Computed values

## amorphous InGaZnO4, O atom (bonded to 1 In, 1 Ga and 2 Zn; to 1 In, 2 Ga and 1 Zn without the defect; 2.18 Å from the defect) at an O vacancy holding one H (charge +1; as H on metal; the missing O was bonded to 1 In, 1 Ga and 2 Zn; nearest metals Ga at 1.9 Å, Zn at 2.3 Å, Zn at 2.4 Å, In at 2.5 Å and Zn at 3.2 Å)
r²SCAN results
remark: such values missed their lab check; a learned potential made the glass
quadrupole coupling C_Q of ¹⁷O: 3.30 MHz
field-gradient asymmetry η: 0.45